Simulation summary

compound; symmetry; functional; result
Ti₂SnO₆ (titanium tin oxide); P3̄1m; B3LYP; mean atomic volume 11 Å^3/atom
Al₄C₂SeS; P3m1; G0W0@r²SCAN, before the exciton; calculated fundamental gap from G0W0 without electron–hole interaction 3.82 eV
GeAsTe3; P21/m; r²SCAN+rVV10; "mass density 6.15 g/cm3; energy relative to the most stable decomposition products 52 meV/atom; cohesive energy of the solid 2.91 eV atom⁻¹; electronic density of states at the Fermi level N(EF) 0.35 per eV per atom"
stannite Cu₂CdSiTe₄; -; the RPA on the bulk modulus (on r²SCAN's orbitals); bulk modulus in the random-phase approximation 57 GPa